Q: What does r2SCAN+rVV10 give for Li4CuI5 (R3m)?
A: The mn* parallel to the (001) plane is 0.23 mₑ and the electron effective mass along c is 2.5 mₑ.

Task: estimate the r2SCAN result for pyrochlore Sn2Ta2O7.
Answer: E_hull 137 meV atom⁻¹, crystal binding energy relative to isolated atoms 6.21 eV atom⁻¹, mass per unit volume 7.87 g/cm^3 and DFT+SOC formation energy -2.353 eV atom⁻¹
Measurements on it find a density of 8.33 g/cm³ (sukulaite, synthetic).

Q: What does r2SCAN shifted to the HSE06 gap give for Ba5 Mo2 N7 (P-1)?
A: The index of refraction at 42° to the b-axis for a wavelength of 589 nm is 2.49, the refractive index (589 nm, 23° from c) is 2.67 and the 589 nm refractive index along an indicatrix axis inclined at 44° to a is 2.82.

Task: estimate the HSE06 result for Bi2 Li6 O7 (P21/c).
Answer: calculated band gap 0.0 eV